| Compound | Case | Functional | Remark | Band position with Morse anharmonic correction [cm-1] |
|---|---|---|---|---|
| β-Si3N4(0001) (NH2: 6.0 nm⁻², NH: 6.0 nm⁻²) | band of the N-H stretch of weakly hydrogen-bonded NH bonded to Ru and Si (one mode per cell) at the reacting site after the step N-H* + RuCp2 → N-Ru(C5H5)* + CpH, simulation cell of 1.5 nm² | r2SCAN+rVV10 | such values missed their lab check in r2SCAN+rVV10; the product may have lower forms; rough for a hydrogen-bonded group | 3367 |
| GaN(10-10) fully covered with Ga–NH2 and N–H groups (one adsorbate per top-layer Ga or N) | band of the N-H stretch of weakly hydrogen-bonded NH bonded to three Ga (one mode per cell) at the reacting site before the step N-H* + SiMe3(NMe2) → N-SiMe3* + HNMe2, simulation cell of 1.0 nm² | r2SCAN+rVV10 | rough for a hydrogen-bonded group | 3154 |